Nb2Mo2VCr3C4 [#107] by rVV10 (remark: doubtful: it includes the strain energy of another functional's geometry) => energy of mixing from NbMoCr2C2 and NbMoV2C2 in the P4mm structure -12.88 meV/atom